Compound, Symmetry, Method, Remark, Result, measured
As2S5, No. 43, PBEsol, -, direction-averaged hole mass mh (harmonic mean) 0.798 m₀; arithmetic mean of the Voigt and Reuss shear moduli 6.18 GPa; VRH Young's modulus 14.81 GPa; Poisson's ratio (Voigt–Reuss–Hill average) 0.198; vL (polycrystal) 2.464 km/s, As2S5 (amorphous): longitudinal speed of sound 2.22 km/s
MgSc2O4, No. 74, r2SCAN+D3(BJ)-ATM, doubtful, direction-averaged hole mass mh (harmonic mean) 2.786 m₀, -